BaFe2HfO6 (space group P4/mmm) by PBEsol -> density of electronic states g(E) within roughly 0.2 eV on either side of the Fermi level 0.587 states/eV per atom, DOS spin polarization near EF -64.65 %, largest single-site spin moment (m_max) 2.439 Bohr magnetons
Al3Ti2 (space group R-3m, rhombohedral) by PBE (remark: doubtful) -> density of electronic states g(E) within roughly 0.2 eV on either side of the Fermi level 0.737 states/eV per atom